Computed values

1. C on O's site with added H near the interface of amorphous SiO2 on amorphous InGaZnO4 (model 2), 1.7 Å into the amorphous SiO2 from interface 1: TASK (remark: one site in one model; one charge is only metastable; the same calculation in HSE06 missed its lab check) 0/-1 CTL referenced to the VBM of amorphous InGaZnO₄ 3.01 eV
2. V_O with 2 N substituting for 2 adjacent O, near the amorphous Al₂O₃/amorphous InGaZnO₄ interface, distance from interface 2 into the amorphous Al₂O₃: 0.4 Å: HISS (remark: one site in one model; a metastable level in HSE06; the defect moves or rebonds away from this site; includes a wider rearrangement of the stack; an unsure charge correction; the same calculation in HSE06 missed its lab check) +2/+1 CTL referenced to the VBM of amorphous InGaZnO₄ 3.40 eV
3. interstitial H near the interface of amorphous HfO2 on amorphous InGaZnO4, 1.9 Å into the amorphous InGaZnO4 from interface 1, bonded to 1 O at charge +1, bonded to 1 O at charge -1: TASK (remark: one site in one model; one charge is only metastable; the glass itself may hold the carrier; the H stays a proton, with its electrons on the stack's own atoms; a charge may be bound only by the small cell; its depth differs with its charge; the same calculation in HSE06 missed its lab check) +1/0 CTL referenced to the VBM of amorphous InGaZnO₄ 3.02 eV